First-principles data

Formula  Space group  Case  Functional  Remark  Result
gaseous CH2CCHNCH2  -  -  PBE0-D3(BJ)  -  minimum C-H distance 1.080 angstrom; max. C-H bond length 1.10 angstrom; shortest C-C bond length 1.290 angstrom; longest C-C bond length 1.31 angstrom; minimum C-N distance 1.270 angstrom; max. C-N bond length 1.39 angstrom
zinc-blende InP  F-43m  Be on In's site next to a vacancy of P, charge 0, Cs symmetry, local vibrational mode: the 6th highest of 9, mostly of atoms other than the defect's Be, in a phonon gap  r²SCAN  -  kinetic energy fraction of the mode localized on the larger contributor of the 2 P neighbors at 2.17 Å from the defect Be 0.19; lesser of the fractional contributions to the mode kinetic energy from the 2 P neighbours 2.17 Å away from the Be of the defect 0.17; fraction of the mode's kinetic energy on a nearby P atom 0.13
diamond (Fd-3m) with 0.781% of the C atoms replaced by As (1.4×10²¹ cm⁻³)  -  regular array of uncharged dopant atoms, r2SCAN-optimized cell of the undoped host, site point group -43m  r²SCAN  not checked against measurements  average As nearest-neighbor distance 1.763 angstrom; As displacement from the substitutional site 0.00 angstrom; average first-nearest-neighbor (1NN) distance at the host site prior to substitution 1.541 angstrom
polar orthorhombic Hf0.5Zr0.5O2 with Ti substituting for 12.5% of the cations  -  (111) film, equibiaxial strain +2%, one SQS realization, cell contents Hf14Zr14Ti4O64  r²SCAN  not checked against measurements  cell length a 5.341 angstrom; b-axis lattice parameter 5.044 angstrom; lattice constant c 5.081 angstrom
H2O* + O* → 2 OH* on Mo(110) with 8.0 O/nm² precoverage  -  simulation cell of 1.12 nm² in the surface plane  optB88-vdW//rev-vdW-DF2  the same calculation in rev-vdW-DF2 missed its lab check on clean surfaces' barriers; the layer rearranges into a higher form than its reference, and a lower one may exist  transition-state energy relative to the separately adsorbed reactants 0.53 eV; reverse activation energy relative to the separately adsorbed products 0.76 eV; ΔE_TS relative to the clean surface (gas-phase reference for both) 0.66 eV
bare W(110)  -  band of the symmetric N-C stretch of CH3 bonded to N (one mode per cell) at the reacting site after the step SiMe3(NMe2) → SiMe3* + NMe2*, 1.1 nm² cell  rev-vdW-DF2  such values missed their lab check in r2SCAN+rVV10; the product may have lower forms  harmonic vibrational wavenumber ν̃ 891 1/cm
breaking of the Sc-O bond in a cluster model of Sc2O3, ScF2(H2O)-OSc(OH)2(H2O), on reaction with H3PO4 in the aqueous phase  -  3 additional explicit waters, etchant concentration 1 mol/L, via initial coordination of the entering group to the metal  ωB97M-V/SMD//B3LYP-D4  this method missed its lab check; in ωB97M-V/SMD it lies below a neighboring minimum, so is no barrier from that side; includes the metal's uptake of water; the metal may hold too few waters; forms with a further bridge, which can be much lower, were left out  Gibbs free energy change from the isolated reactants to the second transition state (hydrogen transfer) at 25 °C -131.3 kJ mol⁻¹
bare zinc-blende ZnS(110)  -  C atom (bonded to 3 H and Si; one of 3 alike) of intact adsorbed SiMe3(NMe2), coverage 0.82 per nm²  HSE06 ΔSCF on r²SCAN+rVV10 geometries  not checked against measurements  E_B(C 1s) − E_B(C 1s of C bonded to 3 H and one Si in SiMe3(NMe2) gas) 0.10 eV